formula, case, theory, remark, result
"InGaZnO4 (amorphous, quench rate = 3 K/ps)", "Zn atom (bonded to 4 O; 2.89 Å from the defect) at an O vacancy (charge +2; the missing O was bonded to 1 In and 1 Ga; nearest metals In at 2.3 Å, Zn at 2.9 Å, Ga at 3.1 Å, In at 3.2 Å and In at 3.3 Å)", LAK on r2SCAN geometries, such values missed their lab check; a learned potential made the glass; includes a lasting rearrangement of the glass, ⁶⁷Zn quadrupolar coupling constant C_Q -17.3 MHz
"α-quartz SiO2(10-10) with 7.6 vicinal silanols per nm², after replacing 5.3 OH per nm² by Cl", "reaction OH(surface) + 1/2 Cl2(g) → Cl(surface) + 1/2 O2(g) + 1/2 H2(g), surface area of 1.31 nm² per cell", rev-vdW-DF2//r2SCAN+rVV10, not checked against measurements, "avg. reaction energy, zero to current coverage 1.98 eV"
gas-phase dissociative ionization e⁻ + Ti(allyl)Cl3 → Ti(allyl)Cl2⁺ + Cl + 2 e⁻, -, CCSD(T)//ωB97X-D3(BJ), not checked against measurements; some of this molecule's thresholds have a large triples correction, thermochemical reaction threshold ΔE(0 K) 11.17 eV
substitutional H impurity at a lattice site 4.6 Å beneath the (111) surface of Pt, "H off-centre in the vacancy, vacancy formation energy included", rev-vdW-DF2, this method missed its lab check on pure metals, "E_f(H_Pt) with μ_H = ½ E(H2, g) and μ_Pt from bulk Pt 0.68 eV"
gaseous HfH4, name: hafnium tetrahydride, binary-encounter-Bethe (BEB) theory on G0W0 levels//ωB97X-D3(BJ), not checked against measurements, total electron-impact ionization cross section at 100 eV 6.40 Å²; total electron-impact ionization cross section at 200 eV 4.82 Å²; total electron-impact ionization cross section at 500 eV 2.73 Å²; total electron-impact ionization cross section at 1000 eV 1.63 Å²
tetragonal (P42/nmc) Hf0.75Zr0.25O2 with Ti on 3.12% of the cation sites, "stress-free, one quasi-random Hf23Zr8TiO64 cell", GGA-PBEsol, the same calculation in r2SCAN+rVV10 missed its lab check, energy above the polar orthorhombic phase (Pca2_1) 55.5 meV per formula unit
OH-terminated m-HfO2(001) (7.6 bridging OH nm⁻²), "surface Hf atom (bonded to 6 O, and to O of the adsorbate; 1.1 Å below the adsorbate-free surface's top heavy atom) beside intact adsorbed MeOH, coverage = 0.95/nm2", PBEsol ΔSCF on r2SCAN+rVV10 geometries, "its lab check passed, but had no case like this; its calibration, in a metal, may not carry over; less sure for a transition metal in a compound", BE(Hf 4f7/2) relative to E_vac of the surface prior to adsorption (single-line experimental calibration) 21.06 eV
clean In0.5Ga0.5As(110) surface, "surface Ga atom (bonded to 3 As, and to C of the adsorbate; 0.7 Å below the adsorbate-free surface's top heavy atom) beside intact adsorbed CO, coverage = 0.69/nm2", r2SCAN+rVV10, the alloy is an ordered stand-in, shortest Ga-As bond distance 2.44 Å; max. Ga-As bond distance 2.47 Å; Ga–C bond length to the adsorbate 2.19 Å